triclinic KMn<sub>2</sub>O<sub>4</sub> (P-1) by r2SCAN+U shifted to the HSE06 gap => refractive index n (λ → ∞) 2.07, high-frequency relative permittivity 4.28, 589 nm refractive index 2.18, birefringence in the long-wavelength limit 0.371, birefringence (λ = 589 nm) 0.457, photon energy hν at the 1 per micron onset of direct absorption 2.64 eV
LaAsO3 (P21/c) by r2SCAN shifted to the HSE06 gap => refractive index n (λ → ∞) 2.00, high-frequency relative permittivity 4.01, 589 nm refractive index 2.05, birefringence in the long-wavelength limit 0.079, birefringence (λ = 589 nm) 0.083, ν<sub>d</sub> 34
orthorhombic Ba<sub>3</sub>Al<sub>2</sub>N<sub>4</sub> (Pnna) by r2SCAN shifted to the HSE06 gap => refractive index n (λ → ∞) 2.37, high-frequency relative permittivity 5.62, 589 nm refractive index 2.51, birefringence in the long-wavelength limit 0.046, birefringence (λ = 589 nm) 0.059, photon energy hν at the 1 per micron onset of direct absorption 3.01 eV
trigonal AcNpTiO<sub>6</sub> (P312) by r2SCAN shifted to the HSE06 gap => refractive index n (λ → ∞) 2.06, high-frequency relative permittivity 4.24, 589 nm refractive index 2.13, birefringence in the long-wavelength limit 0.194, birefringence (λ = 589 nm) 0.248, ν<sub>d</sub> 15
tetragonal Li<sub>2</sub>SrOs<sub>2</sub>O<sub>7</sub> (I4/mmm) by r2SCAN shifted to the HSE06 gap => refractive index n (λ → ∞) 2.79, high-frequency relative permittivity 7.77, 589 nm refractive index 3.40, birefringence in the long-wavelength limit 0.490, birefringence (λ = 589 nm) 0.978, photon energy hν at the 1 per micron onset of direct absorption 2.53 eV
orthorhombic Cs<sub>2</sub>CoSiO<sub>4</sub> (Cmc2<sub>1</sub>) by r2SCAN+U shifted to the HSE06 gap => refractive index n (λ → ∞) 1.71, high-frequency relative permittivity 2.93, 589 nm refractive index 1.74, birefringence in the long-wavelength limit 0.010, birefringence (λ = 589 nm) 0.012, ν<sub>d</sub> 44
monoclinic C<sub>6</sub>H<sub>10</sub>Br<sub>2</sub>Cl<sub>2</sub>CuN<sub>8</sub> (P2<sub>1</sub>/c) by r2SCAN+rVV10 shifted to the HSE06 gap => refractive index n (λ → ∞) 1.81, high-frequency relative permittivity 3.26, 589 nm refractive index 1.88, birefringence in the long-wavelength limit 0.110, birefringence (λ = 589 nm) 0.123, photon energy hν at the 1 per micron onset of direct absorption 2.84 eV
monoclinic K<sub>3</sub>NdSm<sub>2</sub>Te<sub>6</sub> (C2/m) by r2SCAN+rVV10 shifted to the HSE06 gap => refractive index n (λ → ∞) 2.51, high-frequency relative permittivity 6.31, 589 nm refractive index 2.85, birefringence in the long-wavelength limit 0.185, birefringence (λ = 589 nm) 0.347, photon energy hν at the 1 per micron onset of direct absorption 2.69 eV
tetragonal AgFeBr<sub>4</sub> (P-42c) by r2SCAN+U+rVV10 shifted to the HSE06 gap => refractive index n (λ → ∞) 2.03, high-frequency relative permittivity 4.13, 589 nm refractive index 2.24, birefringence in the long-wavelength limit 0.039, birefringence (λ = 589 nm) 0.091, photon energy hν at the 1 per micron onset of direct absorption 2.67 eV
Te8Tl4UY3 (R-3m, no. 166) by r2SCAN+rVV10 shifted to the HSE06 gap => refractive index n (λ → ∞) 2.99, high-frequency relative permittivity 8.92, 589 nm refractive index 3.19, birefringence in the long-wavelength limit 0.014, birefringence (λ = 589 nm) 0.151, photon energy hν at the 1 per micron onset of direct absorption 1.09 eV
monoclinic KIn<sub>2</sub>CrCl<sub>6</sub> (P2<sub>1</sub>/c) by r2SCAN+U+rVV10 shifted to the HSE06 gap => refractive index n (λ → ∞) 2.01, high-frequency relative permittivity 4.04, 589 nm refractive index 2.13, birefringence in the long-wavelength limit 0.031, birefringence (λ = 589 nm) 0.102, photon energy hν at the 1 per micron onset of direct absorption 2.46 eV
Na6O(PO4)Cl (F-43m) by r2SCAN shifted to the HSE06 gap => refractive index n (λ → ∞) 1.52, high-frequency relative permittivity 2.31, 589 nm refractive index 1.54, ν<sub>d</sub> 37, photon energy hν at the 1 per micron onset of direct absorption 4.11 eV, calculated blueshift of the absorption onset from the bandgap 0.07 eV